Computed values

Crystal	Symmetry	Case	Theory	Remark	Impurity–vacancy binding energy (positive if attractive) [eV]
IrAl	Pm-3m	K migration by the vacancy mechanism, on Al's site, paired with a vacancy of Al	PBEsol on r2SCAN geometries	not checked against measurements; may not be converged with the cell's size	-0.29
N3Nb4	I4/mmm, No. 139	vacancy-mediated migration of scandium, replacing niobium, with a niobium-site vacancy as its partner	r²SCAN	not checked against measurements	0.09
Al3Ni2	P-3m1, No. 164	vacancy-mediated migration of antimony, from substitutional Sb on the Ni sublattice plus an Ni vacancy, the most stable pair having Sb on an Al site	r²SCAN	not checked against measurements; may not be converged with the cell's size; the host rearranges differently round the pair and the lone vacancy	1.52
zirconium(IV) carbide (ZrC)	Fm-3m, No. 225	vacancy-mediated migration of tin, replacing zirconium, with a zirconium-site vacancy as its partner	optB86b-vdW on r2SCAN geometries	not checked against measurements	2.57